According to optB86b-vdW, a bilayer of α-In2Se3-type Al2Se3 (fourfold side down) on α-In2Se3-type Al2Se3 (fourfold side up) sliding from AcBbA BaAcB to AcBbA CbBaC stacking (stacking notation starts at the bottom, capitals mark anions) (remark: not checked against measurements; sensitive to the choice of valence shells) has an interlayer binding energy (in AcBbA CbBaC stacking) of 19.29 meV/Å² and a peak interlayer shear stress (out of AcBbA CbBaC stacking) of 295 MPa.

At the r²SCAN level, monoclinic (P21/c) Hf0.5Zr0.5O2 (clamped to the polar phase's (011) plane at +2% biaxial strain, in its own lowest orientation, one quasi-random Hf16Zr16O64 cell) (remark: not checked against measurements) shows an energy above the polar Pca2_1 film of 26.3 meV per formula unit.